{"compound": "Ag2ClF2", "space_group": "Fddd", "system": "(0 0 1)-oriented surface, 4.7 Å thick layer", "method": "r2SCAN+D3(BJ)-ATM", "N(E) within ~0.2 eV of E_F [states/eV per atom]": 0.445}
{"compound": "Ca2LaNbO6", "space_group": "Pc", "system": "P substituting for O (site 6 of 6), 1 in 24", "method": "HSE06", "ΔE_sub [eV]": 6.71}
{"compound": "molybdenum titanium telluride MoTiTe4", "space_group": "P-6m2", "method": "r2SCAN", "N(E) within ~0.4 eV of E_F [states/eV per atom]": 0.310}
{"compound": "zinc titanium oxide Zn2TiO4", "space_group": "P4_322", "system": "point defect Cd_Zn (4-fold site), site fraction 1/8", "method": "HSE06", "calculated maximum bandgap in the neighbourhood of the Fermi energy [eV]": 4.165, "calculated energy separation between the highest filled and lowest empty states [eV]": 4.165, "observed": "undoped Zn2TiO4 (cubic inverse spinel, Fd-3m): optical gap 3.56 eV (direct Tauc plot, phase assigned within multiphase powder, diffuse reflectance Tauc plot)"}
{"compound": "Ta-V-Mo compound Ta3V2Mo3", "space_group": "Immm", "system": "(0 1 0)-oriented surface, 6.7 Å thick layer", "method": "r2SCAN", "N(E) within ~0.2 eV of E_F [states/eV per atom]": 0.954}
{"compound": "lithium zinc aluminum oxide LiZn2AlO4", "space_group": "I-42m", "system": "point defect Si_Al, site fraction 1/5", "method": "r2SCAN", "unit-cell edge length a [Å]": 4.498, "c-axis length [Å]": 8.684, "average distance from the impurity site to the 4 nearest atoms [Å]": 1.651, "relative change in volume per atom [%]": 0.760}
{"compound": "NaLiTe", "space_group": "P-62m", "method": "AK13", "average high-frequency dielectric constant": 4.075, "isotropically averaged refractive index n(λ → ∞)": 2.019}
{"compound": "titanium platinum nickel germanide Ti5Pt3Ni2Ge5", "space_group": "C2", "method": "SG4", "calculated maximum bandgap in the neighbourhood of the Fermi energy [eV]": 0.661, "calculated energy separation between the highest filled and lowest empty states [eV]": 0.661}
{"compound": "magnesium copper antimonide MgCuSb", "space_group": "P6_3mc", "method": "r2SCAN+SOC", "remark": "doubtful: it includes the strain energy of another functional's geometry", "formation enthalpy [eV/atom]": -0.26}
{"compound": "Ca-In compound Ca5In", "space_group": "P4/mmm", "system": "point defect In_i^{0}, 24-atom cell, Ca-rich growth conditions", "method": "r2SCAN+rVV10", "energy of formation [eV]": 1.18}
{"compound": "SnSi5Ge6", "space_group": "P2", "system": "point defect Si_i^{0}, supercell of 24 atoms", "method": "SOGGA11", "remark": "doubtful", "cell spin magnetic moment [μ_B]": 0.001}
{"compound": "Zr2IClBr4", "space_group": "Amm2", "method": "r2SCAN+D3(BJ)", "remark": "doubtful: the cells may differ in a second way, such as a distortion that only some of them made, so their differences needn't come from the stated change", "mixing energy relative to ZrIBr2 and ZrClBr2 in the Cmcm structure [meV atom⁻¹]": -4.283}
{"compound": "SrTlO2Br", "space_group": "P2_1/m", "method": "HSE06", "mean atomic volume [A^3/atom]": 25.0}
{"compound": "Pt4Ni3Al2", "space_group": "C2/m", "system": "neutral Ni vacancy (next to 4 Al and 8 Pt), 36-atom cell", "method": "r2SCAN+rVV10", "N(E) within ~0.4 eV of E_F [states/eV per atom]": 0.678, "near-E_F spin polarization [%]": -36.78, "cell spin magnetic moment [μ_B]": 6.695, "largest local spin magnetic moment μ_spin [μ_B]": 0.783}
{"compound": "YbBi2O4I", "space_group": "P4/mmm", "system": "point defect V_Bi^{0}, supercell of 32 atoms", "method": "PBEsol", "N(E) within ~0.4 eV of E_F [states/eV per atom]": 1.737}
{"compound": "yttrium cobalt bromide Y6CoBr10", "space_group": "P-1", "system": "(0 1 0)-oriented surface, 8.0 Å thick layer", "method": "HSE06", "ionization potential [eV]": 4.19}